DFT results

Mg6HfS8 in Fm-3m, mobile holes (h⁺) by r2SCAN+SOC => Seebeck coefficient S at T = 900 K and doping concentration 1e+18 cm⁻³ 770 μV K⁻¹, Seebeck coefficient S at T = 900 K and doping concentration 1e+19 cm⁻³ 572 μV K⁻¹, Seebeck coefficient S at T = 900 K and doping concentration 1e+20 cm⁻³ 375 μV K⁻¹, Seebeck coefficient S at T = 900 K and doping concentration 1e+21 cm⁻³ 185 μV K⁻¹
BaSiF6 in R-3m, electrons by HSE06+SOC => Seebeck coefficient S at T = 900 K and doping concentration 1e+18 cm⁻³ -546 μV K⁻¹, Seebeck coefficient S at T = 900 K and doping concentration 1e+19 cm⁻³ -349 μV K⁻¹, Seebeck coefficient S at T = 900 K and doping concentration 1e+20 cm⁻³ -164 μV K⁻¹
MgHgTe2 in R3m, holes by r2SCAN+SOC (remark: The undoped crystal's own electrons and holes change the coefficient by 10 μV/K or more up to 10¹⁸ per cm³ at 600 K and up to 10¹⁹ at 900 K, and the second set's often at heavier doping and lower temperature too. Those values, of which some even have their sign reversed, hang on the gap, and on giving electrons and holes the same relaxation time. r2SCAN usually makes a gap too narrow. HSE06 gives these bands a gap of 0.74 eV) => Seebeck coefficient S at T = 900 K and doping concentration 1e+18 cm⁻³ -83 μV K⁻¹, Seebeck coefficient S at T = 900 K and doping concentration 1e+19 cm⁻³ 350 μV K⁻¹, Seebeck coefficient S at T = 900 K and doping concentration 1e+20 cm⁻³ 226 μV K⁻¹, Seebeck coefficient S at T = 900 K and doping concentration 1e+21 cm⁻³ 85 μV K⁻¹
Sc2S3 in C2/c, mobile holes (h⁺) by HSE06+SOC => Seebeck coefficient S at T = 900 K and doping concentration 1e+18 cm⁻³ 686 μV K⁻¹, Seebeck coefficient S at T = 900 K and doping concentration 1e+19 cm⁻³ 489 μV K⁻¹, Seebeck coefficient S at T = 900 K and doping concentration 1e+20 cm⁻³ 303 μV K⁻¹, Seebeck coefficient S at T = 900 K and doping concentration 1e+21 cm⁻³ 158 μV K⁻¹
Nb2O5 in C2, mobile holes (h⁺) by r2SCAN+SOC => Seebeck coefficient S at T = 900 K and doping concentration 1e+18 cm⁻³ 727 μV K⁻¹, Seebeck coefficient S at T = 900 K and doping concentration 1e+19 cm⁻³ 528 μV K⁻¹, Seebeck coefficient S at T = 900 K and doping concentration 1e+20 cm⁻³ 334 μV K⁻¹, Seebeck coefficient S at T = 900 K and doping concentration 1e+21 cm⁻³ 164 μV K⁻¹
Ag2InGaTe2Se2 in C2, mobile holes (h⁺) by HSE06+SOC => Seebeck coefficient S at T = 900 K and doping concentration 1e+18 cm⁻³ 635 μV K⁻¹, Seebeck coefficient S at T = 900 K and doping concentration 1e+19 cm⁻³ 452 μV K⁻¹, Seebeck coefficient S at T = 900 K and doping concentration 1e+20 cm⁻³ 262 μV K⁻¹, Seebeck coefficient S at T = 900 K and doping concentration 1e+21 cm⁻³ 109 μV K⁻¹
BaCuAs in P63/mmc, electrons as charge carriers by HSE06+SOC => Seebeck coefficient S at T = 900 K and doping concentration 1e+18 cm⁻³ 24 μV K⁻¹, Seebeck coefficient S at T = 900 K and doping concentration 1e+19 cm⁻³ -18 μV K⁻¹, Seebeck coefficient S at T = 900 K and doping concentration 1e+20 cm⁻³ -186 μV K⁻¹, Seebeck coefficient S at T = 900 K and doping concentration 1e+21 cm⁻³ -102 μV K⁻¹
V2O5 in P21/c, electrons as charge carriers by HSE06+SOC => Seebeck coefficient S at T = 900 K and doping concentration 1e+18 cm⁻³ -737 μV K⁻¹, Seebeck coefficient S at T = 900 K and doping concentration 1e+19 cm⁻³ -539 μV K⁻¹, Seebeck coefficient S at T = 900 K and doping concentration 1e+20 cm⁻³ -344 μV K⁻¹, Seebeck coefficient S at T = 900 K and doping concentration 1e+21 cm⁻³ -167 μV K⁻¹
Hf2RuPdSb2 in I-42d, electrons by r2SCAN+SOC (remark: The undoped crystal's own electrons and holes change the coefficient by 10 μV/K or more up to 10¹⁹ per cm³ at 900 K, and the second set's often at heavier doping and lower temperature too. Those values hang on the gap, and on giving electrons and holes the same relaxation time. HSE06 gives these bands a gap of 1.12 eV) => Seebeck coefficient S at T = 900 K and doping concentration 1e+18 cm⁻³ -251 μV K⁻¹, Seebeck coefficient S at T = 900 K and doping concentration 1e+19 cm⁻³ -466 μV K⁻¹, Seebeck coefficient S at T = 900 K and doping concentration 1e+20 cm⁻³ -283 μV K⁻¹, Seebeck coefficient S at T = 900 K and doping concentration 1e+21 cm⁻³ -118 μV K⁻¹
K3YF6 in P21/c, electrons by HSE06+SOC => Seebeck coefficient S at T = 900 K and doping concentration 1e+18 cm⁻³ -566 μV K⁻¹, Seebeck coefficient S at T = 900 K and doping concentration 1e+19 cm⁻³ -369 μV K⁻¹, Seebeck coefficient S at T = 900 K and doping concentration 1e+20 cm⁻³ -182 μV K⁻¹
MgInGaTe4 in I-4, mobile holes (h⁺) by r2SCAN+SOC => Seebeck coefficient S at T = 900 K and doping concentration 1e+18 cm⁻³ 649 μV K⁻¹, Seebeck coefficient S at T = 900 K and doping concentration 1e+19 cm⁻³ 452 μV K⁻¹, Seebeck coefficient S at T = 900 K and doping concentration 1e+20 cm⁻³ 260 μV K⁻¹, Seebeck coefficient S at T = 900 K and doping concentration 1e+21 cm⁻³ 106 μV K⁻¹
Ca4Al6O13 in I-43m, mobile holes (h⁺) by HSE06+SOC (remark: The holes are so heavy that they may hop rather than move in bands, which the calculation assumes) => Seebeck coefficient S at T = 900 K and doping concentration 1e+18 cm⁻³ 1005 μV K⁻¹, Seebeck coefficient S at T = 900 K and doping concentration 1e+19 cm⁻³ 808 μV K⁻¹, Seebeck coefficient S at T = 900 K and doping concentration 1e+20 cm⁻³ 610 μV K⁻¹, Seebeck coefficient S at T = 900 K and doping concentration 1e+21 cm⁻³ 414 μV K⁻¹
LaAgF4 in P4/mmm, electrons as charge carriers by r2SCAN+SOC => Seebeck coefficient S at T = 900 K and doping concentration 1e+18 cm⁻³ -565 μV K⁻¹, Seebeck coefficient S at T = 900 K and doping concentration 1e+19 cm⁻³ -368 μV K⁻¹, Seebeck coefficient S at T = 900 K and doping concentration 1e+20 cm⁻³ -181 μV K⁻¹
LaYCu2O2Te2 in P4mm, mobile holes (h⁺) by HSE06+SOC => Seebeck coefficient S at T = 900 K and doping concentration 1e+18 cm⁻³ 630 μV K⁻¹, Seebeck coefficient S at T = 900 K and doping concentration 1e+19 cm⁻³ 434 μV K⁻¹, Seebeck coefficient S at T = 900 K and doping concentration 1e+20 cm⁻³ 251 μV K⁻¹, Seebeck coefficient S at T = 900 K and doping concentration 1e+21 cm⁻³ 112 μV K⁻¹
CoGeS in P21/c, mobile holes (h⁺) by HSE06+SOC => Seebeck coefficient S at T = 900 K and doping concentration 1e+18 cm⁻³ 139 μV K⁻¹, Seebeck coefficient S at T = 900 K and doping concentration 1e+19 cm⁻³ 175 μV K⁻¹, Seebeck coefficient S at T = 900 K and doping concentration 1e+20 cm⁻³ 254 μV K⁻¹, Seebeck coefficient S at T = 900 K and doping concentration 1e+21 cm⁻³ 120 μV K⁻¹
Y2O2(CN2) in P63/mmc, electrons as charge carriers by HSE06+SOC => Seebeck coefficient S at T = 900 K and doping concentration 1e+18 cm⁻³ -626 μV K⁻¹, Seebeck coefficient S at T = 900 K and doping concentration 1e+19 cm⁻³ -428 μV K⁻¹, Seebeck coefficient S at T = 900 K and doping concentration 1e+20 cm⁻³ -239 μV K⁻¹, Seebeck coefficient S at T = 900 K and doping concentration 1e+21 cm⁻³ -105 μV K⁻¹